Calculated properties

We ran r2SCAN+rVV10 on AgNiP (I4/mmm) and found that its DOS within ~0.2 eV of E_F is 0.588 states/eV per atom.
We ran GW (G0W0@HSE06) on MoCaSe4 (I41/a) and found that its calculated direct band gap is 1.150 eV.
When Mg2Cd2SeTe3 (Fmm2) is calculated with r2SCAN, the electron effective mass is 0.16 mₑ.
When Ba2PCl (R-3m) is calculated with PBEsol (remark: doubtful), the mean high-frequency relative permittivity is 5.905 and the long-wavelength index of refraction (isotropic average) is 2.430.
We ran LDA on RuV3 (Pm-3n) and found that its ΔE_f is -0.26 eV/atom.
We ran PET-OMat-S (machine-learned potential) on Ni3Fe6Si2Ge (Imm2) and found that its S-wave velocity of the polycrystalline material is 2.496 km s⁻¹ and its Debye characteristic temperature from elastic data is 372.3 K.
When NaAsS2 (Cc) is calculated with PET-OMat-S (machine-learned potential), the ΔE_f is -0.61 eV/atom.
When B2 RuTi (-3% axial strain in the [111] direction) is calculated with r2SCAN, the lowest optical-branch frequency at the BZ center (negative for an imaginary mode) is 225.5 cm-1.
When Ti5Te (Cmmm) (at 12 GPa) is calculated with SG4, the DOS within ~0.2 eV of E_F is 1.332 states/eV per atom.
We ran HSEsol on EuLaPo2 (P4/mmm) ([001]–[100] shear strain: +1.5%) and found that its DOS within ~0.2 eV of E_F is 0.324 states/eV per atom, its spin polarization near the Fermi level is 3.22 %, its largest atomic spin magnetic moment is 6.988 Bohr magnetons, its E_strain is 0.344 meV/atom and its tangential stress is 0.203 GPa.
We ran vdW-DF-C09 on Cd2Na3Cl7 (I4/mmm) and found that its m_h* (harmonic average over directions) is 1.737 mₑ.
We ran r2SCAN on Sc2CF2 (P-3m1) and found that its electron effective mass is 0.65 mₑ.
We ran r2SCAN on ordered Mg0.25Cd0.75S0.5Te0.5 (P3m1) and found that its electron effective mass is 0.15 mₑ.
When InHf3B (Pm-3m) is calculated with PET-MAD-S 1.6 (machine-learned potential), the V/N is 19.3 Å³/atom.
When Ba3Ti2SnO9 (P-3m1) is calculated with r2SCAN, the length of lattice vector a is 5.712 angstrom, the c-axis lattice parameter is 6.998 angstrom, the volumetric mass density is 6.471 g cm⁻³ and the average nearest-neighbor distance ⟨d_NN⟩ is 2.163 angstrom.
We ran HSE06 on GaCuV2 (P4/mmm) and found that its V/N is 12.9 Å³/atom.
We ran HSE06 on Cu5Nb (F-43m) (under an applied pressure of 6 GPa) (remark: without LO-TO splitting) and found that its highest optical phonon frequency at Γ is 399 cm-1.
We ran DD-PBE0+SOC on Cs3AsO4 (P63) and found that its calculated E_gap is 6.18 eV.
When ordered Ba0.25Sr0.75NiSi (I4mm) (under an applied pressure of 3 GPa) is calculated with PET-MAD-S 1.6 (machine-learned potential) (remark: without LO-TO splitting), the highest optical phonon frequency at Γ is 331 cm-1.
We ran PBEsol on Sn6SeTe5 (C2/m) and found that its ΔE_f is -0.31 eV/atom.
When ordered Mg0.25Cd0.75Te (P3m1) (+1% axial strain in the [1-100] direction) is calculated with HSE06, the V/N is 35.1 Å³/atom.
We ran HSE06 on ZrGeO4 (Cmmm) ((010) biaxial strain, ε = +1.6%) and found that its length of lattice vector a is 6.609 angstrom, its lattice parameter b is 6.644 angstrom, its c-axis lattice parameter is 3.108 angstrom, its volumetric mass density is 5.545 g cm⁻³, its average nearest-neighbor distance ⟨d_NN⟩ is 1.961 angstrom and its shortest Ge–neighbor distance in the first coordination shell is 1.915 angstrom.
We ran r2SCAN on Au3Sr2Ge (R-3m) ((0001) biaxial strain, ε = +0.75%) and found that its V/N is 22.9 Å³/atom.
When LaY3P4 (Pm-3m) is calculated with r2SCAN, the ΔE_f is -1.83 eV/atom.
When Al2RuTi (F-43m) is calculated with vdW-DF3-opt1, the calculated direct band gap is 0.441 eV.
When InCu4La (F-43m) ((001) biaxial strain, ε = +1%) is calculated with r2SCAN, the volumetric mass density is 8.381 g cm⁻³, the average nearest-neighbor distance ⟨d_NN⟩ is 2.717 angstrom, the shortest La–neighbor distance in the first coordination shell is 3.049 angstrom, the maximum distance from La to its first-shell neighbors is 3.197 angstrom and the relative change in the (001) interplanar spacing is -1.117 %.
We ran r2SCAN on ordered ZrSi0.25Ge0.75Te0.5Se0.5 (Fmm2) and found that its Γ-point frequency of the computational cell's topmost phonon branch is 306.3 cm-1 and its ΔE_mix vs. P4mm Zr2Si2TeSe and P4mm Zr2Ge2TeSe is 2.786 meV/atom.
We ran r2SCAN on CoNbTiSi2 (I-4m2) (under an applied pressure of 5 GPa) and found that its V/N is 14.8 Å³/atom.
When Pd2PtMg (P4/mmm) ((001) biaxial strain, ε = +2%) is calculated with HSE06, the DOS within ~0.2 eV of E_F is 0.581 states/eV per atom, the Fermi velocity averaged over the Fermi surface is 5.393 10⁵ m/s, the E_strain is 3.528 meV/atom and the mean in-plane stress (negative in compression) is 1.772 GPa.
We ran r2SCAN+D3(BJ) on ordered Ba0.5Ca0.5PdO3 (Amm2) (remark: doubtful) and found that its m_h* (harmonic average over directions) is 2.903 mₑ.
We ran PET-OMat-S (machine-learned potential) on Cu2HgSnTeSe3 (Cm) and found that its ΔE_f is -0.24 eV/atom.
When ordered ScOBr0.5I0.5 (P4mm) is calculated with PET-OMat-S+D3(BJ) (machine-learned potential), the c44 is 3.31 GPa and the Hill-averaged Poisson ratio is 0.332.